DFT results

Crystal  Space group  Theory  Remark  Result
rhombohedral Rh$_{3}$Cu$_{2}$LiS$_{6}$  R$\bar{3}$  PBEsol  doubtful  mean clamped-ion dielectric constant 37.18; direction-averaged n(0) 6.098
MnP-type ZrTe  Pnma  optB88-vdW  -  D(E) averaged from about 0.4 eV below to about 0.4 eV above E$_{F}$ 0.518 states/eV per atom